First-principles data

| Formula | Symmetry | System | Functional | Net spin moment of the cell [μB] | Largest spin moment on one atom [μB] |
|---|---|---|---|---|---|
| NaZr2VF11 | C2/m | Ta substituting for V, 1 in 4 | r2SCAN+rVV10 | 6 | 2.426 |
| SrCa<sub>2</sub>PbTe<sub>4</sub> | P2/m, no. 10 | Bi incorporated on the Te sublattice (next to 3 Ca, 1 Pb and 2 Sr), 1 in every 16 substituted | r²SCAN | 1 | 0.431 |